DFT results

## ordered AlP0.5As0.5 in R3m
r²SCAN results
average electron effective mass: 0.32 m₀

## Sb2SSeTe in R3m, bromine substitutional on sulfur, biaxial ε∥ = -1.5% on (0001), doping level 1/7
PBE+D3(BJ) results
substitution energy E_sub: 0.61 eV